First-principles data

Y on Hf's site next to interstitial H in monoclinic HfO2 (space group P21/c) (net spin 1 μB at charge -1 and 0 μB at charge -2, in a metastable form at charge -1) was studied in DFT-r2SCAN (remark: one charge is never the lowest (negative U); the pair isn't bound at some charges), where its mass-weighted lattice relaxation ΔQ between the -1 and -2 charge states equals 4.05 amu^½ Å and its maximum ionic displacement between the -1 and -2 charge states equals 0.46 angstrom.

Within rev-vdW-DF2, Al(N(CH3)2)2(Me-amd) adsorbed on Al-terminated NiAl(100) (Me-amd: N,N'-dimethylacetamidinate) (remark: this method missed its lab check) is found to have an adsorbate binding energy (negative = attractive) of -4.03 eV and a formation energy ΔE_f with respect to solid aluminum and gaseous CH₄, NH₃ and H₂ of 2.68 eV.

a bilayer heterojunction with a PtSe₂ top layer and a polar CuBiP₂S₆ bottom layer (√3×√3/1×1 supercell, twist angle 30°, polar layer strained to match, its polarization pointing away from PtSe₂, which is on its Cu-free side) was studied in optB86b-vdW (remark: not checked against measurements), where its voltage of the top-side vacuum with respect to the bottom-side vacuum equals -0.323 V.

the C54-TiSi₂(111) surface step SiH₂I₂(a) → SiHI₂(a) + H(a) (Si-terminated, 3.7 N(CH₃)₂/nm² preadsorbed) (surface cell area 1.36 nm²) was studied in harmonic transition-state theory on optB88-vdW//rev-vdW-DF2 (remark: the same calculation in rev-vdW-DF2 missed its lab check on clean surfaces' barriers; the layer rearranges into a higher form than its reference, and a lower one may exist), where its log10 of the backward rate constant in site⁻¹ s⁻¹ at 300 °C and unit coverages equals 1.9.

Within LAK on r2SCAN geometries, a Ga atom (bonded to 4 O; to 5 O without the defect; 2.30 Å from the defect) at an O vacancy holding one H (charge +1; as H on metal; the missing O was bonded to 2 In and 2 Ga; nearest metals Ga at 1.8 Å, In at 2.2 Å, Ga at 2.3 Å, In at 2.4 Å and Ga at 3.4 Å) in amorphous In-Ga-O with In:Ga = 2:1 (remark: such values missed their lab check; a learned potential made the glass; the structure isn't a minimum in HSE06) is found to have a gallium-71 quadrupolar coupling C_Q of 37.2 MHz.

Dissolved Ru in OsAl (space group Pm-3m) (rich limits set by the pure elements or spontaneous vacancies, ignoring other compounds) was studied in PBEsol on r2SCAN geometries (remark: the same calculation in r2SCAN missed its lab check; this route is in doubt), where its Os-rich equilibrium activation enthalpy of diffusion via V_Os, with its most stable site as the zero of energy equals 4.34 eV, its activation energy for Al-vacancy-mediated diffusion at equilibrium under Os-rich conditions, referenced to the most stable site equals 7.84 eV, its activation energy for Os-vacancy-mediated diffusion at equilibrium under Al-rich conditions, referenced to the most stable site equals 3.63 eV and its Al-rich equilibrium activation enthalpy of diffusion via V_Al, with its most stable site as the zero of energy equals 9.96 eV.

Within PBE0-D3(BJ)/SMD//B3LYP-D4, aqueous-phase scission of the molybdenum–oxygen bond in MoO₂(OH)-OMoO₂OH (a molecular model for MoO₃) by H₂O₂ (whose oxygen–oxygen bond stays intact) (1 M etchant, 3 more waters treated explicitly, bond from the metal to the incoming group forms first) (remark: this method missed its lab check; includes the metal's uptake of water; the metal may hold too few waters; forms with a further bridge, which can be much lower, were left out) is found to have a reactant-complex free energy at 25 °C, referenced to the free reactants of 3.6 kJ/mol, a relative Gibbs energy of TS1 (Mo-O formation, 25 °C, separated reactants taken as zero) of 11.7 kJ/mol, a ΔG(INT1) at 25 °C relative to separated reactants (scissile bond intact, incoming non-water ligand coordinated to the metal) of 3.8 kJ/mol, a relative Gibbs energy ΔG of INT2 (bond uncleaved, incoming non-water group bound to the metal, 25 °C, separated reactants as zero) of -32.7 kJ/mol and a ΔG(TS3, H transfer) vs. separated reactants at 25 °C of 20.3 kJ/mol.

Within optB86b-vdW on r2SCAN geometries, Sc diffusion via vacancies in cubic ZrN (space group Fm3̄m) (substitutional on the Zr site, paired with V_Zr) (remark: not checked against measurements; activation energies built on it missed their lab check) is found to have an E_m (3D) of 4.46 eV and a highest transition-state energy among the impurity hops, referenced to the ground-state impurity–vacancy complex of 3.80 eV.

dissociation of adsorbed cyclo[CCHCH(O)CHCH] into cyclo[CCCHCH(O)CH]* and H* on Ir(100) was studied in r2SCAN+rVV10//rev-vdW-DF2 (remark: not checked against measurements), where its energy of reaction with all species adsorbed separately equals -0.14 eV.

Cr substituting for In (Cr(In)) in InAs (300 K, defect conc. 1E20/cm3, q = +1, 2 unpaired e⁻, relaxation-time approx., excl. free-carrier scattering) was studied in PBEsol (partly with r2SCAN force constants) + T-matrix and Boltzmann transport (remark: the same calculation in r2SCAN missed its lab check on dopants that give free carriers; the defect's scattering is probably a little low; leaves out scattering by the defect's spin or reorientation; the host's gap nearly or wholly closes in this functional; sensitive to a small gap between the defect's levels), where its phonon frequency at 50% cumulative lattice thermal conductivity equals 0.92 THz and its phonon mean free path at 50% cumulative thermal conductivity equals 340 nm.

A complex of Si substituting for As and the Ga vacancy (Si(As)–V(Ga)) in GaAs (charge -1, spin 1/2, about Cs symmetry, nucleus: As with 4 Ga at 2.45 to 2.47 Å, 4.0 Å from the atom with the most spin) was studied in PBEsol on HSE06 geometries (remark: this charge is never the stable one; not a gapped ground state in this method), where its C_Q(⁷⁵As) equals 6.61 MHz and its net spin within the atom's Voronoi cell equals 0.025 electrons.

Zn on B's site in TiB2 (space group P6/mmm) (rich limits set by the pure elements or spontaneous vacancies, ignoring other compounds) was studied in DFT-r2SCAN (remark: not checked against measurements; may not be converged with the cell's size), where its defect formation energy of dissolved Zn, Ti-rich chemical potentials, bulk Zn reference equals 2.38 eV and its defect formation energy of dissolved Zn, B-rich chemical potentials, bulk Zn reference equals 4.06 eV.

Within HSE06 (relaxed in HSE06), H interstitial in amorphous SnO₂ (remark: a learned potential made the glass; not checked against measurements; the RPA puts such levels lower in energy; some of its traps are shallow in r2SCAN, and may ionise in a larger cell) is found to have a transition energy E(+1/-1), standard deviation over sites of 0.25 eV and a σ[ε(+1/-1)] over sites, any downhill hops included for each charge state of 0.28 eV.

Within DFT-r2SCAN, an O atom (bonded to 1 In, 1 Ga and 2 Zn; 3.87 Å from the defect) at interstitial H (charge -1; as H on metal; nearest metals Ga at 1.7 Å, In at 1.9 Å, In at 2.3 Å, Zn at 3.2 Å and Ga at 3.5 Å) in a-InGaZnO (In:Ga:Zn = 3:1:2) (remark: such values missed their lab check; a learned potential made the glass; usually not the lowest form at this charge) is found to have a nuclear quadrupole coupling constant C_Q of ¹⁷O of 2.09 MHz and a η (EFG) of 0.63.

Within HSE06 ΔSCF on r2SCAN geometries, a complex of F substituting for O and Hf substituting for Al (F(O)–Hf(Al)) in alpha-Al₂O₃ (charge -2, atom: Hf with 5 O at 2.08 to 2.46 Å, 1 F at 2.18 Å and 1 Al at 2.60 Å, part of the defect) (remark: such values missed their lab check, which had only other elements; the frozen core may make Hf's shifts 10 to 20% too large) is found to have a Hf 4f binding energy minus that of hafnium substituting for aluminum in charge state +1 of -4.24 eV.

Within r2SCAN with half a core hole, the O atom (of those within 4 Å) whose 1s level changes most at an O vacancy (charge +2) in a-InGaZnO (In:Ga:Zn = 3:2:1) (remark: such values missed their lab check; a learned potential made the glass; some sites aren't minima in HSE06; some sites include a lasting rearrangement of the glass) is found to have a spectral center of mass of the oxygen K-edge XAS within 528–548 eV, after 1 eV broadening and alignment to the measured ZnO peak, mean over 36 sites of 538.64 eV, an O K-edge absorption centroid (528–548 eV, 1 eV broadening, calibrated to the measured ZnO peak, minimum over 36 sites) of 538.15 eV, an O K-edge absorption centroid (528–548 eV, 1 eV broadening, calibrated to the measured ZnO peak, maximum over 36 sites) of 539.18 eV, a site-to-site variation (1σ) in the O K-edge XAS centroid energy across 36 sites of 0.29 eV, a mean O K-edge absorption centroid energy of the 4 O atoms bonded to 2 In and 1 Ga (window 528–548 eV, broadening 1 eV, energy scale calibrated to the measured peak of ZnO) of 538.50 eV and a site-averaged O K-edge XANES centroid for O coordinated by 2 In + 1 Ga + 1 Zn (5 sites, range 528–548 eV, broadening 1 eV, aligned to the experimental ZnO peak) of 538.64 eV.